First-principles data

formula  symmetry  case  method  remark  surface energy per unit area [J/m^2]
Sr2CoTcO6  I4/m  (100) surface, 8.2 Å film  PBEsol  not the ground state  1.00
W2Pt3Pd  No. 25  (110) surface plane, 9.0 Å film  r2SCAN+rVV10  doubtful: it includes the strain energy of another functional's geometry  2.49
Zr4CuSe4S4  F-43m  (001) surface, 15.6 Å film  TM  doubtful: it includes the strain energy of another functional's geometry  0.54
RuCoGaGe  F-43m  (110) surface, 4.2 Å film  r2SCAN+rVV10  -  1.56
CaMgIn  No. 189  (10-10) surface plane, 20.7 Å film  r2SCAN+SOC  doubtful: it includes the strain energy of another functional's geometry  0.90
Al3AsSb2  No. 186  (10-10) surface plane, 7.3 Å film  PBEsol  -  0.55
CaRh2GeP  No. 107  (100) surface plane, 6.0 Å film  r2SCAN  -  1.39
VCo3  Pm-3m  (111) surface, 6.0 Å film  MEAM (force field)  -  2.15
Mo2PtPd6  No. 12  (001) surface plane, 11.6 Å film  PET-OMat-S (machine-learned potential)  -  2.21
SrMg5Pd2  No. 71  (010) surface plane, 12.2 Å film  mBEEF  doubtful: it includes the strain energy of another functional's geometry  0.78
Au3Ag5  I-4m2  (100) surface, 4.1 Å film  HSE06  doubtful: it includes the strain energy of another functional's geometry  0.93
MgZnSe2  Pna21  (110) surface, 10.7 Å film  r2SCAN+rVV10  -  0.73
NbNi3  R-3m  (0001) surface, 12.8 Å film  PET-OMat-S (machine-learned potential)  -  2.02
TaW6  No. 139  (101) surface plane, 9.4 Å film  EAM (force field)  -  2.87
KAuC2  P4/mmm  (110) surface, 9.0 Å film  BEEF-vdW  -  0.20
V3Mo2Rh  No. 123  (110) surface plane, 4.3 Å film  HSE06  doubtful: it includes the strain energy of another functional's geometry  2.76
Si3C  No. 63  (001) surface plane, 10.0 Å film  Tersoff (force field)  -  1.33
BaCuBi  No. 187  (11-20) surface plane, 6.9 Å film  r2SCAN  -  0.66
ZrPd2Cu  No. 139  (100) surface plane, 7.9 Å film  HSE06  doubtful: it includes the strain energy of another functional's geometry  1.97
SrZrPdTe3  P21/m  (010) surface, 6.2 Å film  BEEF-vdW  doubtful: it includes the strain energy of another functional's geometry  0.66
Ti6Al2C  Fm-3m  (111) surface, 14.1 Å film  BEEF-vdW  doubtful: it includes the strain energy of another functional's geometry  1.98
Zr2Ti2N3  C2/m  (001) surface, 10.2 Å film  HSE06  doubtful: it includes the strain energy of another functional's geometry  2.09
Sc5Co4Pd  No. 123  (110) surface plane, 8.7 Å film  vdW-DF2  doubtful: it includes the strain energy of another functional's geometry  1.47
SrInN  No. 129  (100) surface plane, 3.8 Å film  r2SCAN+D3(BJ)-ATM  -  0.80
Ti2W  No. 139  (110) surface plane, 11.3 Å film  HSE06  doubtful: it includes the strain energy of another functional's geometry  2.30
Pt6Ge3Si  Amm2  (010) surface, 5.2 Å film  r2SCAN  -  1.25
SrCuInSe3  No. 11  (010) surface plane, 8.1 Å film  HSE06  -  0.35
Mo2Rh2Pt5  No. 12  (100) surface plane, 4.1 Å film  r2SCAN+SOC  doubtful: it includes the strain energy of another functional's geometry  2.37
CuIrS2  No. 12  (100) surface plane, 11.7 Å film  PET-OMAD-S (machine-learned potential)  -  0.95
MgAu2AgAl2  No. 164  (10-10) surface plane, 7.8 Å film  PET-OMat-S (machine-learned potential)  -  0.93
Ti3MoCu2  No. 123  (110) surface plane, 6.7 Å film  r2SCAN+SOC  -  2.11
Pb6Se5Te  No. 164  (10-10) surface plane, 3.8 Å film  r2SCAN  -  0.44